DFT results

[r²SCAN] RhPt₂Al₄ in R-3m, #166: Rh 4d projected DOS at the Fermi level (states/eV per Rh atom) = 0.14, Pt 5d projected DOS at the Fermi level (states/eV per Pt atom) = 0.061, Al 3p projected DOS at the Fermi level (states/eV per Al atom) = 0.11
[r²SCAN] KPa(PO4)2 in P-3: theoretical bandgap energy = 2.9 eV
[r²SCAN] La₂Ag₃Zn₄In in P-4m2, #115 (remark: metallic, and in good metals electrons carry most of the heat): bulk modulus divided by modulus of rigidity = 5.24, longitudinal wave speed cL = 3.51 km s⁻¹, shear sound velocity = 1.37 km s⁻¹, Debye sound velocity vD = 1.55 km s⁻¹, θD = 167 K, minimum lattice thermal conductivity = 0.45 W/m-K
[r²SCAN+U shifted to the HSE06 gap] Li₂CdMoF₈ in C2/m, #12: refractive index n at 19° from [100] (λ = 589 nm) = 1.53, principal index of refraction at λ = 589 nm with vibration direction 20° from c = 1.59, refractive index at 589 nm for light polarized along b = 1.64
[r²SCAN+rVV10] CsAgScTe₃ in P2₁/m, #11: atomic volume = 34 Å^3/atom
[r²SCAN+rVV10] Y₂GeCl₈ in C2/m, #12: electron effective mass along [010] = 0.75 m_e, me* at 3° from the ab-plane normal = 1.6 m_e, electron effective mass in a direction tilted 3 degrees from the a axis = 1.9 m_e
[r²SCAN] Ni₃Cu in Pmm2, #25: shear elastic modulus = 78.9 GPa, Young's modulus = 209 GPa, lateral contraction ratio ν = 0.33, ρ = 9.26 g/cm³, bulk modulus −V(∂P/∂V) = 201 GPa, universal elastic anisotropy index = 0.36
[r²SCAN] LaMnAgGe2 in I-4m2: average QTAIM atomic volume of La = 22.8 Å3, average QTAIM atomic volume of Mn = 14.7 Å3, average QTAIM atomic volume of Ag = 20.3 Å3, average QTAIM atomic volume of Ge = 22.2 Å3